Task: estimate the MACE-MPA-0 (machine-learned potential) result for tetragonal Zr$_{3}$HfCN$_{3}$ in I4mm.
Answer: modulus of rigidity (Hill average) 157.0 GPa, isotropic Young's modulus in the Voigt–Reuss–Hill (VRH) scheme 390.5 GPa, second-order elastic constant C$_{11}$ 512.9 GPa, second-order elastic constant C$_{12}$ 129.4 GPa, second-order elastic constant C$_{13}$ 127.0 GPa and second-order elastic constant C$_{33}$ 494.1 GPa